r2SCAN predicts that monoclinic PbSnSTe (110) [P2_1/m] (11.0 Å film) has an electron affinity of 3.42 eV.
PBEsol predicts that rhombohedral CsClF6 (11-20) [R-3] (3.9 Å film) has an electron affinity of 4.81 eV.
PBEsol gives the (100) surface of MgAg2GeO4 [I-4] (12.5 Å film) an electron affinity of 5.56 eV.
HLE17 gives a 2D sheet of ordered Hf0.8Ti0.2S0.2Se1.8 an electron affinity of 6.54 eV.
HSE06 gives a 2D sheet of monoclinic Pb2HgO2Cl2 [C2/m] (1 layer) an electron affinity of 2.64 eV.
SOGGA predicts that the (010) surface of MgLu2TiO6 [P21/c] (11.1 Å film) has an electron affinity of 2.86 eV.
HSE06 gives orthorhombic Cs3VO2S2 (100) [Imm2] (13.0 Å film) an electron affinity of 1.54 eV.
r2SCAN-L gives cubic BaSiF6 (110) [Fm-3m] (12.1 Å film) an electron affinity of 1.92 eV.
HSE06 gives rhombohedral ordered Cd0.4Zn0.6S0.6Se0.4 (11-20) [R3m] (6.0 Å film) an electron affinity of 3.58 eV.
LDA predicts that a film, in (001) orientation, of AuBiO2 (about 12 Å thick (on the ordered crystal's own axes)) has an electron affinity of 3.72 eV.
HSE06 predicts that orthorhombic InGaAlP3 (110) [Cmc2_1] (3.9 Å film) has an electron affinity of 3.16 eV.
LDA gives a 2D sheet of monoclinic ordered MoSe1.6Te0.4 [Cm] (2 layers) an electron affinity of 3.95 eV.
PBEsol predicts that trigonal LaAlWO6 (11-20) [P312] (7.6 Å film) has an electron affinity of 3.93 eV.
optPBE-vdW predicts that the (101) surface of La2YSb2 [P4/mbm] (7.7 Å film) has an electron affinity of 3.43 eV.
HSE12s gives the (100) surface of InPS2Se2 [C2] (8.8 Å film) an electron affinity of 4.11 eV.
MVS gives the (010) surface of LaO2 [C2/m] (8.2 Å film) an electron affinity of 0.45 eV.
r2SCAN+D3(BJ) predicts that the (100) surface of InGa2P3 [C2/m] (17.9 Å film) has an electron affinity of 4.04 eV.
r2SCAN+D4 gives the (001) surface of Fr5HF4 [I4/m] (6.1 Å film) an electron affinity of 0.37 eV.
r2SCAN+rVV10 gives monoclinic Pb4SnSe2Te3 (010) [Cm] (8.9 Å film) an electron affinity of 3.70 eV.
r2SCAN gives trigonal BaTiV2O8 (10-10) [P-3m1] (14.3 Å film) an electron affinity of 5.46 eV.
HSEsol gives monoclinic BeHg5Te6 (010) [Cm] (13.5 Å film) an electron affinity of 4.21 eV.
r2SCAN predicts that rhombohedral CsBiSTe (11-20) [R3m] (8.7 Å film) has an electron affinity of 2.26 eV.
HSE06 gives hexagonal MgPbSSe (11-20) [P-6m2] (4.0 Å film) an electron affinity of 3.08 eV.
TASK predicts that rhombohedral ordered Mg0.5Hg0.5S (11-20) [R-3m] (7.9 Å film) has an electron affinity of 3.08 eV.
optPBE-vdW gives the (110) surface of Rb2KOCl [Cmcm] (3.9 Å film) an electron affinity of 1.80 eV.
rVV10 gives a 2D sheet of trigonal PbI2 [P3m1] (4 layers) an electron affinity of 4.13 eV.
HSE06 predicts that trigonal ordered Rb0.5K2.5P (11-20) [P3m1] (11.3 Å film) has an electron affinity of 1.99 eV.
HSEsol+SOC gives the (11-20) surface of CsPbTlBr6 [P312] (15.1 Å film) an electron affinity of 5.00 eV.
SCAN+rVV10 predicts that cubic BaPo (110) [Fm-3m] (12.5 Å film) has an electron affinity of 2.57 eV.
optPBE-vdW gives monoclinic ordered In0.2Ga0.4Al0.4Sb (010) [Cm] (6.6 Å film) an electron affinity of 4.74 eV.
HSE06@PBE gives rhombohedral PbCdSTe (11-20) [R3m] (4.2 Å film) an electron affinity of 3.17 eV.
r2SCAN gives orthorhombic Ca2Pb (100) [Pnma] (18.4 Å film) an electron affinity of 2.19 eV.